{"compound": "InNbTi2", "space_group": "P4/mmm", "system": "neutral Ti vacancy defect, 32-site supercell, all Δμ = 0 relative to the elemental phases", "method": "MACE-MPA-0 (machine-learned potential)", "formation energy E_f [eV]": 2.3}
{"compound": "Sr4RuFe3O12", "space_group": "P4/mmm", "system": "neutral Fe vacancy (site 1 of 3), 40-atom cell, from the pure elements", "method": "DFT (r2SCAN)", "remark": "doubtful", "formation energy E_f [eV]": 5.9}
{"compound": "Rh2SrSiGe", "space_group": "I4mm", "system": "neutral Rh vacancy defect, 25-site supercell, all Δμ = 0 relative to the elemental phases", "method": "DFT (r2SCAN)", "formation energy E_f [eV]": 2.4}
{"compound": "TiN3Cl3", "space_group": "P-1", "system": "neutral Ti vacancy, 28-atom cell, from the pure elements", "method": "HSE06+D3(BJ)", "remark": "doubtful: it includes the strain energy of another functional's geometry", "formation energy E_f [eV]": 10.4}